| compound | symmetry | case | method | remark | result | measured |
|---|---|---|---|---|---|---|
| SrCrVO₅ | C2/c, no. 15 | at T = 300 K | r2SCAN+U | - | Λ_median of heat-carrying phonons 15 nm; median phonon group velocity (heat-carrying modes) 3.0 km s⁻¹; thermal-conductivity-weighted median phonon lifetime 4.4 ps | - |
| D024 TiPt₃ | P6₃/mmc, no. 194 | - | r²SCAN | - | F_vib(50 K) 25 meV atom⁻¹; F_vib(100 K) 21 meV atom⁻¹; F_vib(200 K) -1 meV atom⁻¹; F_vib(298 K) -35 meV atom⁻¹; F_vib(600 K) -181 meV atom⁻¹; F_vib(1000 K) -434 meV atom⁻¹ | - |
| CaZnCoF₆ | P3̄1c, no. 163 | at T = 300 K | r2SCAN+U | - | a-axis lattice thermal conductivity 5.8 W/(m K); κL,b 5.8 W/(m K); lattice thermal conductivity along the c axis 4.3 W/(m K) | - |
| Er(SeO₃)F | P2₁/c, no. 14 | - | r²SCAN | - | cv at 298 K 0.375 J g⁻¹ K⁻¹ | - |
| Cu3Ni(OH)6Cl2 | R-3m | - | r2SCAN+U and HSE06 | - | wavenumber of the most intense infrared band 3437 cm⁻¹; maximum IR mode intensity 7369 km/mol; total intensity of the IR-active modes 14277 km/mol; maximum polar LO phonon wavenumber 3526 cm⁻¹ | - |
| CdIn₄P₄S | R3m, no. 160 | - | r2SCAN+rVV10 and r2SCAN | signs depend on the cell's orientation | piezoelectric strain constant d15 -2.2 pC/N; piezoelectric strain constant d22 -0.9 pC/N; piezoelectric strain constant d31 -0.7 pC/N; piezoelectric strain constant d33 1.8 pC/N | - |
| As2Se3 | R-3m | - | r2SCAN+rVV10 | - | dω_max/dP 2.4 cm-1/GPa; Grüneisen parameter γi of the highest-wavenumber mode 0.32; minimum mode Grüneisen parameter for frequencies at or above 50 cm-1 0.11; K 34 GPa | As2Se3 (amorphous): bulk modulus 14.37 GPa (298 K, adiabatic) |
| SbSe | Imm2, no. 44 | hole transport | r2SCAN + spin-orbit coupling | The undoped crystal's own electrons and holes change the coefficient by 10 μV/K or more up to 10²⁰ per cm³ at 300 K, up to 10²⁰ at 600 K and up to 10²⁰ at 900 K, and the second set's often at heavier doping and lower temperature too. Those values, of which some even have their sign reversed, hang on the overlap, and on giving electrons and holes the same relaxation time. r2SCAN can close a real gap. HSE06 gives these bands a gap of 0.02 eV | absolute Seebeck coefficient S(T = 900 K) at doping level N = 1e+18 cm⁻³ -18 μV K⁻¹; absolute Seebeck coefficient S(T = 900 K) at doping level N = 1e+19 cm⁻³ -8 μV K⁻¹; absolute Seebeck coefficient S(T = 900 K) at doping level N = 1e+20 cm⁻³ 73 μV K⁻¹; absolute Seebeck coefficient S(T = 900 K) at doping level N = 1e+21 cm⁻³ 102 μV K⁻¹ | - |